Computed values

- rhombohedral Fe2AlGa3O8 [R-3m, #166]: MACE-MPA-0 (machine-learned potential) (remark: not the ground state) elastic constant C44 49.01 GPa, Poisson's ratio (Hill average) 0.353, longitudinal speed of sound in a polycrystal 6.815 km/s, transverse speed of sound in a polycrystal 3.249 km/s, elastic Debye temperature 491.3 K
- monoclinic Au3CuAg2 [C2/m, #12], +1.5% uniaxial deformation along [010]: DFT-r2SCAN lowest optical phonon at the zone centre (negative if imaginary) 59.99 cm⁻¹
- orthorhombic Rb2LiBi [Cmcm, #63]: DFT-PBEsol volume 40 Å³ per atom
- KBi2NbO6 [C2/m]: r2SCAN+rVV10+SOC (remark: doubtful) mean electron mass 1.22 electron masses
- MoPd2 [Cmcm]: optB88-vdW energy of formation -0.1 eV per atom
- tetragonal AuSbO4 [I-4, #82]: HSEsol calculated smallest direct gap 3.890 eV, hole mass (harmonic mean over directions) 2.211 m_e
- tetragonal SnGeO4 [I-4m2, #119], -1% (001) biaxial strain: DFT-r2SCAN energy relative to the unstrained cell 2.245 meV/atom, mean in-plane stress, positive in tension -2.777 GPa
- monoclinic Ge3STe2 [Cm, #8]: WC volume 24 Å³ per atom
- orthorhombic SrCaZr2O6 [Imm2, #44], constrained to the SrCaTi2O6 lattice: DFT-HSE06 calculated band gap 5.6 eV
- TiTaGaC [P-3m1], on the lattice of HfTaGaC: DFT-PBEsol calculated band gap 0.0 eV
- hexagonal tantalum carbide [P-62m, #189]: HSE12 density of states within about 0.4 eV of the Fermi level 0.287 states/eV per atom
- wurtzite beryllium sulfide: PET-MAD-S 1.6 (machine-learned potential) volume 14 Å³ per atom
- monoclinic TlNbOBr4 [C2, #5], under 2 GPa: DFT-HSE06 calculated smallest direct gap 1.915 eV
- rhombohedral ZnIn2TiO6 [R3, #146], -4.5% uniaxial deformation along [0001]: DFT-r2SCAN mean transverse strain 0.900 %
- tetragonal TaZrCrRu [P4mm, #99]: DFT-r2SCAN density of states within about 0.2 eV of the Fermi level 0.529 states/eV per atom, mean Fermi velocity 4.441 10⁵ m/s, spin polarisation near the Fermi level -57.15 %, largest spin moment on one atom 1.315 μB
- monoclinic Tl2PbI2Cl2 [Cm, #8]: DFT-PBEsol energy of formation -0.9 eV per atom